Bi4Sb2Se3 in #164 was studied in HSE06+D3, where its energy of formation equals -0.18 eV/atom.
Within r2SCAN meta-GGA, the (2 1 2) surface plane of AgScSn2 in #123 is found to have a surface energy of 0.72 J/m2.
BaBi2OSr3 in #107 was studied in r2SCAN meta-GGA, where its shear modulus equals 24 GPa and its Young's modulus equals 60 GPa.
Within r2SCAN meta-GGA, cubic perovskite caesium cadmium fluoride is found to have a volume of 17.9 Å³/atom.
pyrochlore erbium dititanate was studied in HSE06 hybrid DFT, where its energy of formation equals -3.52 eV/atom.
CoNiTi2 in #123 was studied in GGA-PBEsol, where its net moment equals 0.00 μB/atom.
Within RPBE, the (1 1 0) surface plane of full-Heusler NbNi2Sn is found to have an adsorption energy of CO by RPBE of -1.55 eV.
Within r2SCAN+rVV10, the (0 0 1) surface plane of CuIn2PS2 in #119 is found to have an ionization energy of 5.26 eV.
Sn4Te3Se in P2/c was studied in HSE06 hybrid DFT, where its theoretical band gap equals 0.00 eV.
Within r2SCAN+U, As3FeO9 in #9 is found to have a theoretical band gap of 3.04 eV.
Within r2SCAN meta-GGA, Co7Ir in #225 is found to have a bulk modulus of 212 GPa.
NiAs-type iron monoantimonide was studied in r2SCAN meta-GGA, where its net moment equals 0.00 μB/atom.
Cu3Er2In5 in #36 was studied in r2SCAN meta-GGA, where its shear modulus equals 41 GPa and its Young's modulus equals 105 GPa.
B32 InLi was studied in r2SCAN meta-GGA, where its net moment equals 0.00 μB/atom.
AsHfSe in #71 was studied in r2SCAN+rVV10, where its density equals 9.24 g/cm³, its energy above competing phases equals -8 meV/atom, its cohesive energy equals 5.39 eV/atom and its states at Fermi level equals 0.13 per eV per atom.
The (1 0 1) surface plane of Ni2P2Pr in #139 (no spin) was studied in r2SCAN meta-GGA, where its work function equals 4.73 eV.